Calculated properties

When the band of the C-C stretch of CH bonded to two C and Ru (mixed with the bend of CH bonded to two C and Ru; the higher in wavenumber of 2 such; 2 modes per cell) at the reacting site before the step O-Ru(C5H5)* + H2O + H2O → O-Ru(OH)* + CpH + H2O (earlier: RuCp2 binds at O-H and loses Cp as CpH) on α-cristobalite SiO<sub>2</sub>(101) surface with 4.9 single silanol groups per nm² (in-plane cell area of 1.6 nm²) is calculated with r²SCAN+rVV10, the mean bond distance of the stretching bonds is 1.436 Å, the k<sub>∥</sub> (Cartesian, interatomic, along the bond) is 27.5 eV/Å² and the relative contribution of the named vibration to the band is 80 %.